DFT results

[r²SCAN] Ti₂WPd (P4/mmm): reflectance (450 nm) = 55 %, reflectance (550 nm) = 63 %, reflectance (633 nm) = 63 %, reflectance (650 nm) = 64 %
[r²SCAN] Ba2Au3In2 (C2/m): plasma frequency = 2.27 eV, rms Fermi velocity = 3.78 ×10⁵ m/s, resistivity times mean free path = 39.8 ×10⁻¹⁶ Ω m², lowest plasma frequency = 1.58 eV, highest plasma frequency = 3.05 eV, resistivity times mean free path along best axis = 23.7 ×10⁻¹⁶ Ω m²